Simulation summary

When the (100) surface of Li3Mg4Ni (space group P4/mmm) (no spin) is calculated with r2SCAN meta-GGA, the γ_surf is 0.6 J m-2.
We ran r2SCAN meta-GGA on Sr2NiIr2 (space group Immm) and found that its bulk elastic modulus is 94 GPa.
When orthorhombic ordered MgSe0.8S0.2(010) surface (space group #71) is calculated with r2SCAN meta-GGA, the γ_surf is 0.4 J m-2.
When trigonal VFe3Al2 (space group #164) (double counting: fixed, bands: r2scan, kelvin: 600) is calculated with r2SCAN+DMFT at 600 K with a fixed double counting, paramagnetic, with an assumed rate for phonons (remark: with mostly assumed scattering), the dc resistivity ρ at T = 600 K (DMFT) is 124 μΩ·cm and the Seebeck coefficient S of the paramagnetic phase at T = 600 K from DMFT is 30 μV K⁻¹.
We ran r2SCAN+rVV10 on tetragonal CaCdSn2As4 (space group #82) and found that its lattice thermal conductivity along the a axis at 300 K from the Boltzmann transport equation with r2SCAN is 1.25 W/(m·K), its b-axis lattice thermal conductivity at 300 K from the Boltzmann transport equation with r2SCAN is 1.25 W/(m·K), its lattice thermal conductivity along [001] at 300 K obtained by solving the BTE with r2SCAN force constants is 1.03 W/(m·K), its Λ50 at 300 K (phonon BTE, r2SCAN) is 5.6 nm, its isotopically pure average lattice thermal conductivity at 300 K (r2SCAN, BTE) is 1.18 W/(m·K) and its four-phonon (4ph) share of scattering among the phonons responsible for heat transport at 300 K from the Peierls–Boltzmann equation in r2SCAN is 14.3 %.
We ran r2SCAN0, of the electrons alone, at long wavelengths on LaYO2(O2) (space group Cm) and found that its birefringence is 0.083 and its refractive index (RI) is 1.900.
In experiments on BaY2F8 (C2/m), the thermal conductivity is 3.5 W/(m K) (monoclinic, 300 K). We ran Boltzmann equation in r2SCAN on monoclinic BYF (space group #12) and found that its wave-like tunneling fraction of the lattice thermal conductivity at 300 K from the Boltzmann transport equation with r2SCAN is 16.00 %, its lattice thermal conductivity anisotropy ratio κ_max/κ_min at 300 K (BTE, r2SCAN) is 1.36, its r2SCAN BTE phonon thermal conductivity κph in the direction of poorest heat conduction at 300 K is 2.49 W/(m·K), its r2SCAN BTE mode-averaged phonon linewidth normalized by frequency at 300 K is 3.50 % and its avg. lattice thermal conductivity (LTC) at 300 K with the r2SCAN meta-GGA is 2.85 W/(m·K).
When hexagonal Nd3AgSiS7 (space group #173) is calculated with at 0 K, r2SCAN, the maximum clamped Pockels coefficient r^S is 1.16 pm/V, the best-direction ratio of clamped n³r to the dielectric constant along the field is 1.32 pm/V and the highest clamped EO figure of merit n³r is 19.9 pm/V.
When tetragonal NdCd6 (space group #139) is calculated with r2SCAN meta-GGA, the volume per atom is 23 Å^3/atom.
We ran r2SCAN meta-GGA on trigonal scandium tellurate (space group #150) and found that its volume per atom is 12 Å^3/atom.
We ran DFT (PBEsol) on hexagonal HoCd2 (space group #191) and found that its electron-phonon-coupling-weighted log-average phonon energy is 8.5 meV, its clean-limit London penetration depth is 44 nm, its ξ0 (clean limit) is 1343 nm and its λ⟨ω²⟩ is 44 meV².
When tetragonal ordered Ba0.8Sr0.2O (space group #87) is calculated with the Bethe-Salpeter equation for an X-ray absorption spectrum (on r2SCAN's bands) (remark: at one of O's 2 sites), the BSE absorption cross-section at the first O K-edge peak is 1.82 Mb.